Simulation summary

akimotoite (MgSiO$_{3}$), (0001) face, top layer Mg, then 3 O, from the bulk band edges by r²SCAN → E$_{vac}$ − E$_{CBM}$ -1.86 eV
C$_{14}$H$_{10}$Li$_{2}$O$_{6}$ (P2$_{1}$/c), (10$\bar{2}$) face, top layer H, then H and 2 C, from the bulk band edges by r2SCAN+rVV10 → E$_{vac}$ − E$_{CBM}$ 3.98 eV
Bi1 O5 Pb1 V1 (C2/m), (110) face, top layer Bi, then O, from the bulk band edges by r²SCAN → E$_{vac}$ − E$_{CBM}$ 2.57 eV
moganite (SiO$_{2}$) (C2/c), (001) face, top layer O, then Si, from the bulk band edges by r²SCAN → E$_{vac}$ − E$_{CBM}$ 3.12 eV; vs lab value: SiO2 (amorphous): electron affinity 0.9 eV (300 K, approximate)
C16H12CoN6S2 (C2/c), (100) surface, ending in half a plane of H over H, C, C, H, C, C, half a plane of H and C, from the bulk band edges by HSE06 → E$_{vac}$ − E$_{CBM}$ 1.82 eV
Ba6 O1 Si2 (P2$_{1}$/c), (001) face, top layer 2 Ba, then Ba, from the bulk band edges by HSE06 → E$_{vac}$ − E$_{CBM}$ 2.07 eV
Br3 H3 N1 Sc1 (P$\bar{1}$), (101) face, top layer H, then H and Br, from the bulk band edges by r2SCAN+rVV10 → E$_{vac}$ − E$_{CBM}$ 3.52 eV
Cu2CdGeSe3S (Cm), (010) surface, ending in half a plane of CuSe over CdGeSeS, from the bulk band edges by r²SCAN → E$_{vac}$ − E$_{CBM}$ 5.18 eV